| Formula | Case | Method | Remark | Result |
|---|---|---|---|---|
| 1L CuYP<sub>2</sub>S<sub>6</sub> (CuInP<sub>2</sub>S<sub>6</sub> prototype) | up-polarized, optimized from a polar initial structure | DFT (PBEsol) | not checked against measurements; another form is lower than the polar one | valence band maximum relative to the vacuum above -6.017 eV; conduction band minimum relative to the vacuum above -4.142 eV |
| bilayer of GaSe-type Ga2SeTe (Se-Ga-Ga-Te from the bottom) in AbbA CbbC stacking | stacking listed bottom to top, anions in uppercase | HSE06 on r2SCAN+rVV10 geometries | not checked against measurements | valence band maximum relative to the vacuum above (at Γ) -5.269 eV; share of the valence band maximum on layer 1 from the bottom 100 %; share of the valence band maximum on layer 2 from the bottom 0.00 %; conduction band minimum relative to the vacuum above (at Γ) -3.548 eV; share of the conduction band minimum on layer 1 from the bottom 19 %; share of the conduction band minimum on layer 2 from the bottom 81 % |
| ZrSSe (Se-Zr-S from the bottom) on HfSe<sub>2</sub> bilayer in AbC AbC stacking | stacking sequence read from the bottom up, capital letters denote anions, lattice-matched by strain | rev-vdW-DF2 with spin-orbit coupling | not checked against measurements; rough, as the gap is nearly or fully closed | valence band maximum relative to the vacuum above (at Γ) -5.475 eV; share of the valence band maximum on layer 1 from the bottom 98 %; share of the valence band maximum on layer 2 from the bottom 2 %; conduction band minimum relative to the vacuum above (at M) -5.344 eV; share of the conduction band minimum on layer 1 from the bottom 7 %; share of the conduction band minimum on layer 2 from the bottom 93 % |
| van der Waals bilayer of monolayer GaSe-type InS on polar monolayer α-In<sub>2</sub>Se<sub>3</sub>-type Ga<sub>2</sub>Se<sub>3</sub> | (1×1)/(1×1) cell, polar layer strained to fit, dipole directed at the GaSe-type InS on the fourfold-metal side | rev-vdW-DF2 | not checked against measurements | valence band maximum relative to the vacuum above -5.326 eV; conduction band minimum relative to the vacuum above -4.922 eV |
| ZrSSe (Se/Zr/S, bottom to top) atop monolayer ZrS<sub>2</sub>, AbC BaC stacking | stacking sequence read from the bottom up, capital letters denote anions, lattice-matched by strain | r2SCAN+rVV10 | not checked against measurements | valence band maximum relative to the vacuum above (at Γ) -6.160 eV; share of the valence band maximum on layer 1 from the bottom 0.00 %; share of the valence band maximum on layer 2 from the bottom 100 %; conduction band minimum relative to the vacuum above (at M) -5.251 eV; share of the conduction band minimum on layer 1 from the bottom 96 %; share of the conduction band minimum on layer 2 from the bottom 4 % |
| bilayer of GaSe-type In2SeTe (Se-In-In-Te from the bottom) in AbbA BccB stacking | stacking listed bottom to top, anions in uppercase | DFT-LDA | not checked against measurements | valence band maximum relative to the vacuum above -5.247 eV; conduction band minimum relative to the vacuum above -4.469 eV |
| stack of two identically oriented CdBr<sub>2</sub> monolayers in the AbC BcA arrangement | stacking listed bottom to top, anions in uppercase | rev-vdW-DF2 with spin-orbit coupling | not checked against measurements | valence band maximum relative to the vacuum above (at Γ) -7.152 eV; share of the valence band maximum on layer 1 from the bottom 50 %; share of the valence band maximum on layer 2 from the bottom 50 %; conduction band minimum relative to the vacuum above (at Γ) -4.400 eV; share of the conduction band minimum on layer 1 from the bottom 50 %; share of the conduction band minimum on layer 2 from the bottom 50 % |
| ML HfSe<sub>2</sub>/ML Al<sub>2</sub>Se<sub>3</sub> vdW heterostructure (Al<sub>2</sub>Se<sub>3</sub> in the polar α-In<sub>2</sub>Se<sub>3</sub> phase) | 1×1/1×1 interface, polar sheet strained to commensurability, its P toward HfSe<sub>2</sub>, contact on its CN = 4 side | rev-vdW-DF2 | not checked against measurements; rough, as the gap is nearly or fully closed | valence band maximum relative to the vacuum above -5.195 eV; conduction band minimum relative to the vacuum above -5.192 eV |
| van der Waals bilayer of MoSSe in AbA BcB registry with the S sides of its two S-Mo-Se layers facing each other | biaxially strained by -4%, stacking written from the bottom layer up, anion sites capitalized | DFT-LDA | not checked against measurements | valence band maximum relative to the vacuum above -5.090 eV; conduction band minimum relative to the vacuum above -4.103 eV |
| monolayer H-MoTe2 on a polar monolayer of CuGaP2Se6 | √3×√3 on 1×1 cells, rotated by 30°, the polar layer strained to fit, the polar layer's dipole towards H-MoTe2, which lies on its side with the Cu | rev-vdW-DF2 with spin-orbit coupling | not checked against measurements; the polarity is only the starting one, as the polar layer doesn't keep both | valence band maximum relative to the vacuum above (at Γ in the supercell's folded zone) -4.975 eV; share of the valence band maximum on layer 1 from the bottom 1 %; share of the valence band maximum on layer 2 from the bottom 99 %; conduction band minimum relative to the vacuum above (at K in the supercell's folded zone) -4.407 eV; share of the conduction band minimum on layer 1 from the bottom 95 %; share of the conduction band minimum on layer 2 from the bottom 5 % |
| bilayer of GaSe-type GaInS2 (S-Ga-In-S from the bottom) on PtSe2 in AbC AccA stacking | stacking sequence read from the bottom up, capital letters denote anions, lattice-matched by strain | HSE06 on r2SCAN+rVV10 geometries | not checked against measurements | valence band maximum relative to the vacuum above (at 0.24 of the way from Γ to K) -6.438 eV; share of the valence band maximum on layer 1 from the bottom 73 %; share of the valence band maximum on layer 2 from the bottom 27 %; conduction band minimum relative to the vacuum above (at 0.44 of the way from Γ to M) -4.482 eV; share of the conduction band minimum on layer 1 from the bottom 96 %; share of the conduction band minimum on layer 2 from the bottom 4 % |
| α-In<sub>2</sub>Se<sub>3</sub>-type AlInSe<sub>3</sub> QL, atomic order Se-Al-Se-In-Se (bottom first) | polar starting point (bottom metal in tetrahedra, top metal in octahedra), relaxed | DFT (PBEsol) | not checked against measurements; another form is lower than the polar one | valence band maximum relative to the vacuum above -6.161 eV; conduction band minimum relative to the vacuum above -5.157 eV |
| bilayer of PtSSe (Se-Pt-S from the bottom) on PtSSe (S-Pt-Se from the bottom) in AbC AbC stacking | stacking listed bottom to top, anions in uppercase | optB86b-vdW | not checked against measurements | valence band maximum relative to the vacuum above -6.068 eV; conduction band minimum relative to the vacuum above -5.233 eV |
| a parallel bilayer of CdI2-type ZnBr2 on SnS2 in AbC BcA stacking | sites lettered from the bottom, anions in capitals, strained to a common lattice | r2SCAN+rVV10 | not checked against measurements | valence band maximum relative to the vacuum above (at 0.32 of the way from Γ to M) -7.094 eV; share of the valence band maximum on layer 1 from the bottom 95 %; share of the valence band maximum on layer 2 from the bottom 5 %; conduction band minimum relative to the vacuum above (at M) -5.154 eV; share of the conduction band minimum on layer 1 from the bottom 99 %; share of the conduction band minimum on layer 2 from the bottom 1 % |
| a parallel bilayer of GaS in AbbA BccB stacking | at +4% biaxial strain, sites lettered from the bottom, anions in capitals | DFT-LDA | not checked against measurements | valence band maximum relative to the vacuum above -5.873 eV; conduction band minimum relative to the vacuum above -4.554 eV |
| monolayer of SnS-type Sn<sub>2</sub>SeTe whose upper sublayer holds Sn and Se and whose lower sublayer holds Sn and Te | geometry optimization started from a polar phase | PBEsol with spin-orbit coupling | not checked against measurements | valence band maximum relative to the vacuum above (at 0.80 of the way from Γ to X) -4.010 eV; conduction band minimum relative to the vacuum above (at 0.16 of the way from X to S) -3.584 eV |
| a bilayer of GaSe-type GaInSe2 (Se-In-Ga-Se from the bottom) on SnSe2 in AbC BaaB stacking | sites lettered from the bottom, anions in capitals, strained to a common lattice | rev-vdW-DF2 with spin-orbit coupling | not checked against measurements | valence band maximum relative to the vacuum above (at 0.25 of the way from Γ to K) -5.798 eV; share of the valence band maximum on layer 1 from the bottom 26 %; share of the valence band maximum on layer 2 from the bottom 74 %; conduction band minimum relative to the vacuum above (at M) -5.291 eV; share of the conduction band minimum on layer 1 from the bottom 97 %; share of the conduction band minimum on layer 2 from the bottom 3 % |
| bilayer of α-In2Se3-type Al2Te3 (fourfold side down) on α-In2Se3-type Al2Te3 (fourfold side up) in AcBbA CbBaC stacking | stacking listed bottom to top, anions in uppercase | HSE06 on r2SCAN+rVV10 geometries | not checked against measurements | valence band maximum relative to the vacuum above (at 0.30 of the way from Γ to M) -6.032 eV; share of the valence band maximum on layer 1 from the bottom 50 %; share of the valence band maximum on layer 2 from the bottom 50 %; conduction band minimum relative to the vacuum above (at 0.91 of the way from Γ to M) -4.686 eV; share of the conduction band minimum on layer 1 from the bottom 50 %; share of the conduction band minimum on layer 2 from the bottom 50 % |
| monolayer ZrSSe on monolayer GaSe, S-Zr-Se from the bottom, in AbbA CaB stacking | stacking sequence read from the bottom up, capital letters denote anions, lattice-matched by strain | optB86b-vdW | not checked against measurements | valence band maximum relative to the vacuum above -5.951 eV; conduction band minimum relative to the vacuum above -5.330 eV |
| bilayer of BiTeI (Te-Bi-I from the bottom) in AbC AcB stacking | stacking listed bottom to top, anions in uppercase | optB86b-vdW | not checked against measurements | valence band maximum relative to the vacuum above -6.017 eV; conduction band minimum relative to the vacuum above -4.790 eV |
| parallel AbC AbbA stacking of a GaSe-prototype AlSe layer on a PtSe<sub>2</sub> layer | stacking sequence read from the bottom up, capital letters denote anions, lattice-matched by strain | optB86b-vdW | not checked against measurements | valence band maximum relative to the vacuum above -5.392 eV; conduction band minimum relative to the vacuum above -4.211 eV |
| a parallel bilayer of H-WTe2 on ZrS2 in AbC BcB stacking | sites lettered from the bottom, anions in capitals, strained to a common lattice | rev-vdW-DF2 with spin-orbit coupling | not checked against measurements; rough, as the gap is nearly or fully closed | valence band maximum relative to the vacuum above (at K) -4.700 eV; share of the valence band maximum on layer 1 from the bottom 0.00 %; share of the valence band maximum on layer 2 from the bottom 100 %; conduction band minimum relative to the vacuum above (at M) -4.938 eV; share of the conduction band minimum on layer 1 from the bottom 97 %; share of the conduction band minimum on layer 2 from the bottom 3 % |
| 2L GaSe in the parallel AbbA BccB structure | under 4 GPa of vertical compressive stress, atomic planes lettered upward, capitals mark anions | rev-vdW-DF2 | not checked against measurements | valence band maximum relative to the vacuum above -5.451 eV; conduction band minimum relative to the vacuum above -4.324 eV |
| HfSSe (Se/Hf/S, bottom to top) atop monolayer ZrS<sub>2</sub>, AbC BaC stacking | stacking sequence read from the bottom up, capital letters denote anions, lattice-matched by strain | optB86b-vdW | not checked against measurements | valence band maximum relative to the vacuum above -5.860 eV; conduction band minimum relative to the vacuum above -5.483 eV |